DFT results

tetragonal MgMn$_2$Pt$_9$ in P4/mmm was studied in r2SCAN, where its plasma frequency equals 4.34 eV, its rms Fermi velocity equals 3.76 ×10⁵ m/s, its resistivity times mean free path equals 11.2 ×10⁻¹⁶ Ω m², its lowest plasma frequency equals 3.77 eV, its highest plasma frequency equals 4.60 eV and its resistivity times mean free path along best axis equals 9.96 ×10⁻¹⁶ Ω m². Within r2SCAN, tetragonal Zr$_4$FeZn$_3$ in P4/mmm is found to have a plasma frequency of 2.39 eV, a rms Fermi velocity of 2.77 ×10⁵ m/s, a resistivity times mean free path of 26.4 ×10⁻¹⁶ Ω m², a lowest plasma frequency of 1.18 eV, a highest plasma frequency of 2.81 eV and a resistivity times mean free path along best axis of 19.6 ×10⁻¹⁶ Ω m².